DFT results

Calculations on WSi2(101)/B4C(010) with r²SCAN+rVV10 yield a dipole-induced potential shift at the interface of 0.14 eV.

Calculations on P42/nmc HfO2(101) on R3m Sb2TeSe2(0001) with r²SCAN+rVV10 yield a dipole-induced potential shift at the interface of 0.20 eV.

With r²SCAN+rVV10, we obtain for Pm-3m YPd3(110) on Pnma YScO3(001) a dipole-induced potential shift at the interface of 0.75 eV.

Calculations on PbI2 on BiClTe with r²SCAN+rVV10 yield an interface dipole (ID) of -0.045 eV.